Q: What does DFT (r2SCAN) give for TiN (Fm-3m, cubic) (in hydrostatic tension) (remark: run without spin, though a magnetic state lies lower at the highest stress; past the first instability in r2SCAN)?
A: The hydrostatic tensile stress (at 6% mean linear strain) is 35.7 GPa, the hydrostatic tensile stress (at 8% mean linear strain) is 41.8 GPa, the hydrostatic tensile stress (at 10% mean linear strain) is 46.0 GPa, the hydrostatic tensile stress (at 12% mean linear strain) is 48.6 GPa, the hydrostatic tensile stress (at 14% mean linear strain) is 50.1 GPa and the hydrostatic tensile stress (at 16% mean linear strain) is 50.7 GPa.

Q: What does r2SCAN + one-dimensional multiphonon theory with HSE06 coupling give for Ge on the Zr site (Ge(Zr)) in monoclinic ZrO2 (net spin 0 μB at charge 0 and 1 μB at charge -1) (remark: one charge is never the lowest (negative U); the host also self-traps holes; other routes probably dominate; such values missed their lab check badly, and real capture can be far faster)?
A: The direct multiphonon capture cross-section at 300 K (hole capture at charge -1) is 1.7e-21 cm².

Task: estimate the LAK result for substitutional C on the O site in the W(001)/orthorhombic Hf0.5Zr0.5O2/W(001) stack (in the electrode's outer plane at interface 1, at a site bonded to 2 Hf + 1 W, 7.5×10¹³ per cm²) (remark: one site in one model; the defect moves or rebonds away from this site; far spins add noise; not checked against measurements).
Answer: formation energy at the electrode's Fermi level (against graphite and O2 molecules) 4.12 eV

Task: estimate the PBE0-D3(BJ)//ωB97X-D3(BJ) result for the gas-phase abstraction reaction of WBr5 with CH3 to give WBr4 and CH3Br (remark: the same calculation in ωB97M-V missed its lab check on activation energies; strong spin-orbit coupling is left out).
Answer: activation enthalpy at 298 K (from separated reactants, triplet path) -10.3 kJ/mol

Task: estimate the r2SCAN ΔSCF on r2SCAN+rVV10 geometries result for a C atom (in C4H10AlO; bonded to 3 H and C; one of 2 alike) of reacted AlMe2(OiPr) (split into C4H10AlFO (with F from the slab, on F) and CH3 (on Si)) on β-Si3N4(0001) with 6.0 F and 6.0 NH per nm² (coverage 0.67 per nm²) (remark: not checked against measurements; other products may be lower).
Answer: core-level C 1s binding-energy shift (relative to C bonded to 3 H and C in gaseous AlMe2(OiPr)) -0.84 eV, initial-state part of the C 1s shift (relative to C bonded to 3 H and C in gaseous AlMe2(OiPr)) -0.06 eV and final-state (screening) part of the C 1s shift (relative to C bonded to 3 H and C in gaseous AlMe2(OiPr)) -0.78 eV

Q: What does optB88-vdW//rev-vdW-DF2 give for Mo(H2O)(NH2)* dissociation to Mo(NH2)* + H2O* on β-Mo2N(001) (Mo/N termination) (remark: this method puts whole depositions too far uphill)?
A: The reaction energy (each species adsorbed separately) is 0.27 eV.

Task: estimate the HSE06 on r2SCAN+rVV10 geometries result for a parallel-stacked SnSe2 (top)/ZrSe2 (bottom) bilayer in the AbC BcA configuration (sites lettered from the bottom, anions in capitals, strained to a common lattice) (remark: not checked against measurements).
Answer: valence band maximum relative to the vacuum above (at Γ) -6.275 eV, share of the valence band maximum on layer 1 from the bottom 98 %, share of the valence band maximum on layer 2 from the bottom 2 %, conduction band minimum relative to the vacuum above (at M) -5.184 eV, share of the conduction band minimum on layer 1 from the bottom 48 % and share of the conduction band minimum on layer 2 from the bottom 52 %

Q: What does RPBE//rev-vdW-DF2 give for CH3C(CH)CC(CH2)CH3* dissociation to CH3C(CH)CC(CH)CH3* + H* at the (10-11) surface of ruthenium (remark: not checked against measurements)?
A: The reaction energy (each species adsorbed separately) is -0.41 eV.

Q: What does B3LYP-D4/C-PCM with no outer waters give for [MoF(OH)2(H2O)3] dissolved in water (octahedral, quartet)?
A: The bond length from Mo to F is 2.019 Å, the bond length from Mo to hydroxide is 2.040 Å, the shortest bond length from Mo to water is 2.225 Å and the longest bond length from Mo to water is 2.264 Å.

Q: What does r2SCAN+rVV10 give for the etch step (*Ge)3GeH + HCl(g) → (*Ge)3GeCl + H2(g) (HCl replacing H) on Ge(111), with one H on each top Ge atom (1.25 nm² cell) (remark: its k-points omit Γ, so the gap may be too wide)?
A: The lowest unoccupied level of the slab (after the step, with any gaseous product gone, relative to vacuum) is -3.50 eV.

Task: estimate the PBE0-D3(BJ)//ωB97X-D3(BJ) result for the dissociation of IrBr4 into IrBr3 and Br in the gas phase (remark: not checked against measurements; a ground state's spin is unsure).
Answer: bond dissociation energy at 0 K 1.93 eV

Q: What does r2SCAN-D4/SMD//B3LYP-D4 give for the aqueous cleavage of the Si-O bond of Si(OH)3-OB(OH)3⁻ (a cluster model of borosilicate glass) by water (3 further explicit waters, in pure water, an alternative to the lowest path found, associative path) (remark: this method missed its lab check)?
A: The Gibbs energy barrier at 25 °C (largest rise from the reactants or any minimum reached first) is 102.3 kJ/mol.

Q: What does r2SCAN on HSE06 geometries give for N on Ga's site in wurtzite GaN (P63mc) (charge -1, spin 1/2, about Cs symmetry, nucleus: Ga with 4 N at 1.92 to 1.99 Å, 2.75 Å from the atom with the most spin, mean of 2 alike) (remark: the isotropic part lacks core polarization; in a test radical the isotropic part was over 25% off the all-electron value)?
A: The isotropic ⁶⁹Ga hyperfine coupling a is 198 MHz and the axial ⁶⁹Ga hyperfine coupling b (A∥ = a + 2b) is 10.3 MHz.

Task: estimate the PBE0-D3(BJ)/SMD//B3LYP-D4 result for aqueous-phase Si–O bond scission in the SiO2 cluster model Si(OH)F2-OSiH3 by HO2⁻ without O–O cleavage in the anion (3 further explicit waters, etchant at 1 mol/L, associative path) (remark: this method missed its lab check; the change with temperature is unreliable).
Answer: log10 of the Eyring rate per bond in s⁻¹ (80 °C, 1 mol/L of etchant) 0.2

Task: estimate the hybrid DFT (HSE06) result for an adatom of Co on free-standing monolayer 2H-WSe2 (remark: a hybrid suits the metal reservoir poorly; not checked against measurements).
Answer: formation energy when neutral (from hcp Co) 2.62 eV

Q: What does HISS give for an O vacancy in amorphous Ga-Zn oxide (Ga:Zn = 2:1) (168-atom sample no. 8, Fermi level at the conduction band minimum, against ½O2) (remark: a learned potential made the glass; not checked against measurements; corrected for the glass's own relaxation)?
A: The lowest formation energy plus long-range migration barrier (charge +2) is 6.36 eV.

Q: What does transition-state theory on ωB97M-V//r2SCAN+rVV10 give for the ligand transfer F* + BCl3 → Cl* + BFCl2, which hands Cl to a top Al atom (originally bonded to 4 F and 2 O) on a-AlOF (1.39 nm² cell) (remark: r2SCAN+rVV10 missed its lab check on barriers; a lower path may exist; much of the barrier may be the way back from a partly reacted state; one site of one small amorphous model; the barrier may be largely the molecule's release from another site; the starting site has a lower form)?
A: The log10 of the rate of crossing the barrier in s⁻¹ (from the gas at 1 Torr, per free site, 150 °C) is 2.8, the log10 of the rate of crossing the barrier in s⁻¹ (from the gas at 1 Torr, per free site, 250 °C) is 2.6, the log10 of the rate of crossing the barrier in s⁻¹ (from the gas at 1 Torr, per free site, 350 °C) is 2.5, the log10 of the rate constant of crossing the barrier in s⁻¹ (from the adsorbed state, 150 °C) is 8.1, the log10 of the rate constant of crossing the barrier in s⁻¹ (from the adsorbed state, 250 °C) is 9.2 and the log10 of the rate constant of crossing the barrier in s⁻¹ (from the adsorbed state, 350 °C) is 9.9.

Task: estimate the HSE06-D3(BJ)//r2SCAN+rVV10 result for the etch step (*O)Si(CH3)3 + HF(g) + NH3(g) → (*O)SiF(CH3)2 + CH4(g) + NH3(g) (HF replacing CH3, with NH3 as the proton's relay) on trimethylsilylated α-cristobalite SiO2(101) with 2.4 OSiMe3 and 2.4 OH per nm² (1.63 nm² cell) (remark: not checked against measurements; a better way to the gas may need less).
Answer: desorption energy of both gaseous products 0.66 eV

Task: estimate the PBEsol on r2SCAN geometries result for vacancy-assisted Mn migration in NiAl (Pm-3m, cubic) (on Ni's site, paired with a vacancy of Ni).
Answer: magnetic moment of Mn (at the transition state) 1.65 μB

Task: estimate the scalar-relativistic PBE0 result for an isolated pair of neutral Ge and Mo atoms (lowest electronic state found, classical scattering by the repulsive part of the potential, by centre-of-mass energy) (remark: not checked against measurements).
Answer: momentum-transfer cross section (at 100 eV) 4.38 Å², momentum-transfer cross section (at 300 eV) 2.71 Å², momentum-transfer cross section (at 1000 eV) 1.46 Å² and momentum-transfer cross section (at 3000 eV) 0.790 Å²

Task: estimate the RPBE-D3//r2SCAN+rVV10 result for PCl3 adsorbed on the clean, buckled-dimer Si(100)-p(2×2) surface (coverage 0.85 per nm², reacted: split into P (on Si) and 3 × Cl (on Si), 3 P-Cl bonds opened) (remark: the same calculation in r2SCAN+rVV10 missed its lab check; other products may be lower).
Answer: reactive adsorption energy from the gas (negative if exothermic) -4.80 eV

Q: What does RPBE ΔSCF on r2SCAN+rVV10 geometries give for a Cl atom (in Cl4Ta; bonded to Ta, and to Mo of the surface; one of 2 alike) of the adsorbed product of the step TaCl5 → TaCl4* + Cl* on bare Mo(110) slab (coverage 0.89 per nm²) (remark: not checked against measurements; the product may have lower forms)?
A: The core-level Cl 2p3/2 binding-energy shift (relative to Cl bonded to Ta in gaseous TaCl5, the mean over its unlike such atoms, after adding the adsorbate-free surface's work function) is -2.30 eV.

Q: What does DFT (r2SCAN) give for the 13 non-hydroxyl O atoms (those within 4 Å of the defect) at interstitial H (charge +1; as a hydroxyl; nearest metals Ga at 2.4 Å, Ga at 2.6 Å, Ga at 2.6 Å, Ga at 3.1 Å and Ga at 3.4 Å) in amorphous Ga2O3 (remark: not checked against measurements; a learned potential made the glass; includes a lasting rearrangement of the glass; without the cell's charged background, about 0.2 eV higher per unit of positive charge)?
A: The mean initial-state O 1s binding-energy shift (relative to the same atoms without the defect) is 0.09 eV.

Q: What does r2SCAN+rVV10//rev-vdW-DF2 give for surface decomposition of CH2NH* to CHNH* + H* on the Si termination of tetragonal-phase WSi2(112) (remark: not checked against measurements)?
A: The reaction energy (each species adsorbed separately) is 0.21 eV.

Q: What does r2SCAN-D4/SMD//B3LYP-D4 give for the aqueous oxidation of the Si-H bond of SiH(SiH3)2-H (a cluster model of silicon) by H2O2 with NH3 (3 further explicit waters, etchant at 1 mol/L, its parts already together, multistep oxidation) (remark: this method missed its lab check; the change with temperature is unreliable)?
A: The log10 of the Eyring rate per bond in s⁻¹ (80 °C, 1 mol/L of preassociated etchant) is 1.6.

Task: estimate the ωB97X-D3(BJ) result for gaseous Ti(SiMe3)Cl3 (name: trichloro(trimethylsilyl)titanium).
Answer: Ti-Si distance 2.513 Å, Ti-Cl distance (center to ligand) 2.186 Å, Cl-Ti-Cl angle 119 degrees and Cl-Ti-Si angle 95 degrees

Q: What does DFT (r2SCAN) give for an added Sb atom in a-W2N (relaxed from the largest voids, mean over sites) (remark: a learned potential made the glass)?
A: The Bader charge of Sb (at rest) is -0.31 e, the Bader volume of Sb (at rest) is 21.6 Å³, the magnetic moment of Sb (at rest) is 0.0 μB and the distance from Sb to its nearest atom (at rest) is 2.71 Å.

Q: What does r2SCAN-D4//ωB97X-D3(BJ) give for the gas-phase reaction MoCl5 + Si(OOH)(OSiH3)3 → Mo(OOSi(OSiH3)3)Cl4 + HCl (second reactant: a molecular model of a hydroperoxide; surface modeled: silica) (remark: not checked against measurements; the new group bends back onto the metal, which a surface may not allow)?
A: The reaction enthalpy at 298 K is -35.5 kJ/mol.

Task: estimate the hybrid DFT (HSE06) result for an O vacancy with added Cl near the interface of amorphous Al2O3 on amorphous InGaZnO4 (2.4 Å into the amorphous InGaZnO4 from interface 1) (remark: one site in one model; a nearby site is lower; a lower state of another sort isn't counted; a lower structure may be missing; not checked against measurements).
Answer: passivation reaction energy (negative if exothermic) exchanging atoms with Cl2 molecules (Fermi level at mid-gap of amorphous InGaZnO4) -0.94 eV and passivation reaction energy (negative if exothermic) from HCl, releasing 1/2 H2 (Fermi level at mid-gap of amorphous InGaZnO4) 0.04 eV

Task: estimate the hybrid DFT (HSE06) result for interstitial H in monoclinic HfO2 (P21/c) (charge -1).
Answer: distance from H to Hf (the nearest Hf) 1.98 Å, stretching force constant between H and Hf (the nearest Hf) 2.7 eV/Å², distance from H to Hf (the 2nd nearest Hf) 2.00 Å, stretching force constant between H and Hf (the 2nd nearest Hf) 2.4 eV/Å², distance from H to O (the nearest O) 2.13 Å and stretching force constant between H and O (the nearest O) 2.9 eV/Å²

Q: What does PBE0-D3(BJ) give for gaseous Fe(CO)4(PF3)?
A: The Fe-C distance (centre to ligand) is 1.782 Å, the Fe-P distance (centre to ligand) is 2.080 Å, the intrinsic atomic orbital charge on the central Fe is 0.37 e and the Bader charge on the central Fe is 0.58 e.

Q: What does PBE0-D3(BJ)//ωB97X-D3(BJ) give for the gas-phase dissociative electron attachment e⁻ + InMe2(Me-amd) → InMe2 + Me-amd⁻ (Me-amd: N,N'-dimethylacetamidinato) (remark: not checked against measurements)?
A: The thermochemical threshold energy at 0 K is 1.91 eV.